First-principles data

* amorphous InGaZnO4 (cooled at 3 K/ps), In atom (bonded to 6 O at 2.12 to 2.28 Å), defect-free, quenched sample 2: HSE06 on r2SCAN geometries (remark: such values missed their lab check, which had only other elements; a learned potential made the glass; the sign means little, as η is near 1) quadrupole coupling C_Q of ¹¹⁵In 146 MHz